First-principles data

We ran r2SCAN+rVV10 on InGaAsBi (Pmm2) (remark: doubtful: it includes the strain energy of another functional's geometry) and found that its E$_{f}$ is -0.1 eV per atom.
When ScGa$_{3}$C$_{3}$ (P$\bar{6}$m2) is calculated with PET-OMat-S (machine-learned potential), the E$_{f}$ is 0.6 eV per atom.